Calculated properties

DFT (PBEsol) predicts that ZnCl2 (space group Pna21) (-2.4% uniaxial strain along [010]) has a largest Zn–ligand distance in the first coordination shell of 2.270 Å and a mean lateral strain ε$_{lat}$ of 0.489 %. DFT (PBEsol) predicts that MgZn3O4 (space group Amm2) (+2% uniaxial strain along [100]) has a largest Zn–ligand distance in the first coordination shell of 2.025 Å and a mean lateral strain ε$_{lat}$ of -0.945 %.